First-principles data

We ran DFT (r2SCAN) on SrZn3Al2 [Cmcm, no. 63] and found that its reflectance at 450 nm is 70 %, its reflectance at 550 nm is 69 %, its reflectance at 633 nm is 67 % and its reflectance at 650 nm is 66 %.

We ran DFT (r2SCAN) on RhPt3Sn2 [Pmc21] and found that its reflectance at 450 nm is 51 %, its reflectance at 550 nm is 54 %, its reflectance at 633 nm is 57 % and its reflectance at 650 nm is 58 %.

When MoRu2 [P6_3/mmc, no. 194] is calculated with DFT (r2SCAN), the reflectance at 450 nm is 69 %, the reflectance at 550 nm is 71 %, the reflectance at 633 nm is 71 % and the reflectance at 650 nm is 71 %.

We ran DFT (r2SCAN) on Zr5Bi3S [P6_3/mcm, no. 193] and found that its reflectance at 450 nm is 45 %, its reflectance at 550 nm is 50 %, its reflectance at 633 nm is 56 % and its reflectance at 650 nm is 58 %.

When Mg4Zn5 [I4/mmm, no. 139] is calculated with DFT (r2SCAN), the reflectance at 450 nm is 86 %, the reflectance at 550 nm is 86 %, the reflectance at 633 nm is 85 % and the reflectance at 650 nm is 84 %.

We ran DFT (r2SCAN) on Sc4MgPdAl2 [R-3m, no. 166] and found that its reflectance at 450 nm is 50 %, its reflectance at 550 nm is 53 %, its reflectance at 633 nm is 55 % and its reflectance at 650 nm is 55 %.

When MgHfCo2 [P4/mmm, no. 123] is calculated with DFT (r2SCAN), the reflectance at 450 nm is 54 %, the reflectance at 550 nm is 53 %, the reflectance at 633 nm is 55 % and the reflectance at 650 nm is 55 %.

When LaCu4P2 [R-3m, no. 166] is calculated with DFT (r2SCAN), the reflectance at 450 nm is 42 %, the reflectance at 550 nm is 47 %, the reflectance at 633 nm is 48 % and the reflectance at 650 nm is 48 %.

We ran DFT (r2SCAN) on SrMgCu2Zn2 [P-3m1, no. 164] and found that its reflectance at 450 nm is 53 %, its reflectance at 550 nm is 70 %, its reflectance at 633 nm is 79 % and its reflectance at 650 nm is 79 %.

When AuIn2Ga [R3m, no. 160] is calculated with DFT (r2SCAN), the reflectance at 450 nm is 74 %, the reflectance at 550 nm is 77 %, the reflectance at 633 nm is 80 % and the reflectance at 650 nm is 80 %.

We ran DFT (r2SCAN) on La2ScRh4As3 [P-4m2, no. 115] and found that its reflectance at 450 nm is 51 %, its reflectance at 550 nm is 44 %, its reflectance at 633 nm is 45 % and its reflectance at 650 nm is 46 %.

We ran DFT (r2SCAN) on Ca2Ag3GaSn4 [P-4m2] and found that its reflectance at 450 nm is 55 %, its reflectance at 550 nm is 57 %, its reflectance at 633 nm is 55 % and its reflectance at 650 nm is 55 %.

When LaSc2Rh [P4/mmm, no. 123] is calculated with DFT (r2SCAN), the reflectance at 450 nm is 57 %, the reflectance at 550 nm is 62 %, the reflectance at 633 nm is 61 % and the reflectance at 650 nm is 61 %.

We ran DFT (r2SCAN) on LaNi4Au [F-43m, no. 216] and found that its reflectance at 450 nm is 54 %, its reflectance at 550 nm is 61 %, its reflectance at 633 nm is 63 % and its reflectance at 650 nm is 63 %.

We ran r2SCAN+rVV10 on La2InBi4 [P-4m2, no. 115] and found that its reflectance at 450 nm is 51 %, its reflectance at 550 nm is 52 %, its reflectance at 633 nm is 50 % and its reflectance at 650 nm is 50 %.

When Pt2AuAl [P4/mmm] is calculated with DFT (r2SCAN), the reflectance at 450 nm is 57 %, the reflectance at 550 nm is 64 %, the reflectance at 633 nm is 67 % and the reflectance at 650 nm is 67 %.

We ran DFT (r2SCAN) on LaMgPt2P2 [P-3m1, no. 164] and found that its reflectance at 450 nm is 37 %, its reflectance at 550 nm is 37 %, its reflectance at 633 nm is 40 % and its reflectance at 650 nm is 41 %.

We ran DFT (r2SCAN) on ZrTiAs2 [P-6m2, no. 187] and found that its reflectance at 450 nm is 42 %, its reflectance at 550 nm is 44 %, its reflectance at 633 nm is 48 % and its reflectance at 650 nm is 50 %.

When Mg2Pd4Sn3 [C2/m] is calculated with DFT (r2SCAN), the reflectance at 450 nm is 44 %, the reflectance at 550 nm is 55 %, the reflectance at 633 nm is 56 % and the reflectance at 650 nm is 56 %.

We ran r2SCAN+rVV10 on La6SbAs3P2 [C2/m, no. 12] and found that its reflectance at 450 nm is 33 %, its reflectance at 550 nm is 31 %, its reflectance at 633 nm is 33 % and its reflectance at 650 nm is 34 %.

When Y4PtSe3 [Cmmm, no. 65] is calculated with DFT (r2SCAN), the reflectance at 450 nm is 26 %, the reflectance at 550 nm is 28 %, the reflectance at 633 nm is 23 % and the reflectance at 650 nm is 24 %.

When Sc2TiRu2 [Cmmm, no. 65] is calculated with DFT (r2SCAN), the reflectance at 450 nm is 49 %, the reflectance at 550 nm is 52 %, the reflectance at 633 nm is 53 % and the reflectance at 650 nm is 53 %.

We ran DFT (r2SCAN) on ScAgZn14 [Amm2, no. 38] and found that its reflectance at 450 nm is 76 %, its reflectance at 550 nm is 74 %, its reflectance at 633 nm is 73 % and its reflectance at 650 nm is 73 %.

We ran DFT (r2SCAN) on HoCu4Al8 [I4/mmm, no. 139] and found that its reflectance at 450 nm is 67 %, its reflectance at 550 nm is 65 %, its reflectance at 633 nm is 63 % and its reflectance at 650 nm is 63 %.

We ran DFT (r2SCAN) on Cs2PaW3O12 [R-3m, no. 166] and found that its reflectance at 450 nm is 17 %, its reflectance at 550 nm is 14 %, its reflectance at 633 nm is 12 % and its reflectance at 650 nm is 12 %.

When Mg6RhIr [Pmm2, no. 25] is calculated with DFT (r2SCAN), the reflectance at 450 nm is 53 %, the reflectance at 550 nm is 61 %, the reflectance at 633 nm is 60 % and the reflectance at 650 nm is 60 %.

When Ti2PtCuGa2 [P-6m2, no. 187] is calculated with DFT (r2SCAN), the reflectance at 450 nm is 47 %, the reflectance at 550 nm is 51 %, the reflectance at 633 nm is 54 % and the reflectance at 650 nm is 55 %.

When NbRhAs [Pnma, no. 62] is calculated with DFT (r2SCAN), the reflectance at 450 nm is 51 %, the reflectance at 550 nm is 51 %, the reflectance at 633 nm is 53 % and the reflectance at 650 nm is 53 %.

We ran r2SCAN+rVV10 on TbSb2 (terbium diantimonide) [Cmce, no. 64] and found that its reflectance at 450 nm is 41 %, its reflectance at 550 nm is 43 %, its reflectance at 633 nm is 48 % and its reflectance at 650 nm is 50 %.

When La3Pt2Zn2Si4 [Immm] is calculated with DFT (r2SCAN), the reflectance at 450 nm is 48 %, the reflectance at 550 nm is 49 %, the reflectance at 633 nm is 45 % and the reflectance at 650 nm is 44 %.

We ran DFT (r2SCAN) on La2NS [R-3m, no. 166] and found that its reflectance at 450 nm is 20 %, its reflectance at 550 nm is 8 %, its reflectance at 633 nm is 6 % and its reflectance at 650 nm is 10 %.

We ran DFT (r2SCAN) on Mg3Rh3Ge [R-3m, no. 166] and found that its reflectance at 450 nm is 57 %, its reflectance at 550 nm is 59 %, its reflectance at 633 nm is 56 % and its reflectance at 650 nm is 55 %.